Computed values

r2SCAN+rVV10 gives InGaTiO5 (Pnma) (remark: no self-trapped carrier was found) a self-trapping energy EST for electrons of 0.00 eV.

r2SCAN predicts that the (311) surface of Co2MnSn (Fm-3m) has a surface energy of 1.7 J/m².

Experimentally, LiBiO3 (Pccn) has an optical gap of 1.7 eV (diffuse reflectance). HSE06 gives orthorhombic lithium bismuthate (#52) a computed Eg of 2.5 eV.

r2SCAN predicts that orthorhombic Ac1 B6 C3 La2 Ni6 (#71) has a bulk modulus B of 169 GPa.